## 2H-CuFeO2 in P63/mmc
r2SCAN+U results
lattice vibrational free energy at 50 K: 61 meV/atom
lattice vibrational free energy at 100 K: 59 meV/atom
lattice vibrational free energy at 200 K: 48 meV/atom
lattice vibrational free energy at 298 K: 29 meV/atom
lattice vibrational free energy at 600 K: -66 meV/atom
lattice vibrational free energy at 1000 K: -247 meV/atom

## beta-ZnB4O7
DFT (r2SCAN) results
lattice vibrational free energy at 50 K: 122 meV/atom
lattice vibrational free energy at 100 K: 122 meV/atom
lattice vibrational free energy at 200 K: 119 meV/atom
lattice vibrational free energy at 298 K: 112 meV/atom
lattice vibrational free energy at 600 K: 65 meV/atom
lattice vibrational free energy at 1000 K: -43 meV/atom

## BaRhF5 in No. 19
DFT (r2SCAN) results
lattice vibrational free energy at 50 K: 50 meV/atom
lattice vibrational free energy at 100 K: 47 meV/atom
lattice vibrational free energy at 200 K: 33 meV/atom
lattice vibrational free energy at 298 K: 10 meV/atom
lattice vibrational free energy at 600 K: -99 meV/atom
lattice vibrational free energy at 1000 K: -302 meV/atom

## LaPt2B in No. 180
DFT (r2SCAN) results
lattice vibrational free energy at 50 K: 36 meV/atom
lattice vibrational free energy at 100 K: 30 meV/atom
lattice vibrational free energy at 200 K: 7 meV/atom
lattice vibrational free energy at 298 K: -27 meV/atom
lattice vibrational free energy at 600 K: -170 meV/atom
lattice vibrational free energy at 1000 K: -418 meV/atom

## Fe3(BO3)F3 in No. 176
r2SCAN+U results
lattice vibrational free energy at 50 K: 71 meV/atom
lattice vibrational free energy at 100 K: 70 meV/atom
lattice vibrational free energy at 200 K: 60 meV/atom
lattice vibrational free energy at 298 K: 44 meV/atom
lattice vibrational free energy at 600 K: -44 meV/atom
lattice vibrational free energy at 1000 K: -213 meV/atom

## CH3KO4S in No. 14
r2SCAN+rVV10 results
lattice vibrational free energy at 50 K: 159 meV/atom
lattice vibrational free energy at 100 K: 157 meV/atom
lattice vibrational free energy at 200 K: 147 meV/atom
lattice vibrational free energy at 298 K: 133 meV/atom
lattice vibrational free energy at 600 K: 62 meV/atom
lattice vibrational free energy at 1000 K: -75 meV/atom

## C12H10MnN4O10 in No. 15
r2SCAN+rVV10 results
lattice vibrational free energy at 50 K: 176 meV/atom
lattice vibrational free energy at 100 K: 174 meV/atom
lattice vibrational free energy at 200 K: 169 meV/atom
lattice vibrational free energy at 298 K: 159 meV/atom
lattice vibrational free energy at 600 K: 108 meV/atom
lattice vibrational free energy at 1000 K: 0.0 meV/atom

## YAG (Y3Al5O12) in No. 230
DFT (r2SCAN) results
lattice vibrational free energy at 50 K: 81 meV/atom
lattice vibrational free energy at 100 K: 80 meV/atom
lattice vibrational free energy at 200 K: 75 meV/atom
lattice vibrational free energy at 298 K: 63 meV/atom
lattice vibrational free energy at 600 K: -5 meV/atom
lattice vibrational free energy at 1000 K: -149 meV/atom

## RbLiZn2O3 in P42/mnm
DFT (r2SCAN) results
lattice vibrational free energy at 50 K: 56 meV/atom
lattice vibrational free energy at 100 K: 54 meV/atom
lattice vibrational free energy at 200 K: 42 meV/atom
lattice vibrational free energy at 298 K: 21 meV/atom
lattice vibrational free energy at 600 K: -78 meV/atom
lattice vibrational free energy at 1000 K: -268 meV/atom

## ScAgPo2 in P-3m1
r2SCAN+rVV10 results
lattice vibrational free energy at 50 K: 15 meV/atom
lattice vibrational free energy at 100 K: 6 meV/atom
lattice vibrational free energy at 200 K: -27 meV/atom
lattice vibrational free energy at 298 K: -73 meV/atom
lattice vibrational free energy at 600 K: -256 meV/atom
lattice vibrational free energy at 1000 K: -559 meV/atom

## Ba2SiTe2Se2 in P21/m
r2SCAN+rVV10 results
lattice vibrational free energy at 50 K: 24 meV/atom
lattice vibrational free energy at 100 K: 16 meV/atom
lattice vibrational free energy at 200 K: -12 meV/atom
lattice vibrational free energy at 298 K: -52 meV/atom
lattice vibrational free energy at 600 K: -216 meV/atom
lattice vibrational free energy at 1000 K: -493 meV/atom

## Ca2AgF6 in No. 2
DFT (r2SCAN) results
lattice vibrational free energy at 50 K: 45 meV/atom
lattice vibrational free energy at 100 K: 43 meV/atom
lattice vibrational free energy at 200 K: 31 meV/atom
lattice vibrational free energy at 298 K: 9 meV/atom
lattice vibrational free energy at 600 K: -98 meV/atom
lattice vibrational free energy at 1000 K: -299 meV/atom